{"compound": "monoclinic benzene (C6H6)", "method": "LDA", "remark": "without LO-TO splitting", "highest Γ-point phonon frequency [cm⁻¹]": 3066}